With r²SCAN+rVV10, we obtain for H adsorbed on clean Pd(111), coverage 3.8 nm⁻² (surface unit cell of 0.79 nm²) (remark: from a provisional projection; its electronic state is in doubt; r2SCAN+rVV10's magnetism here may be an artefact) a mean ICOHP of the intact back bonds to Pd before the modification (surface Pd bonded to 1 H of the added atoms) of -0.91 eV and a mean ICOHP of the intact back bonds to Pd after the modification (surface Pd bonded to 1 H of the added atoms) of -0.83 eV.